With r²SCAN+rVV10, we obtain for InGdSe2 [R-3m] an in-plane electron effective mass m*ab of 0.76 m_e and an electron mass parallel to the c-axis of 5.2 m_e.

With r²SCAN+rVV10, we obtain for Rb2NpSnSe4 [P2/m] an electron effective mass along [010] of 3.6 m_e and an electron effective mass at 2° from the a axis of 5.5 m_e.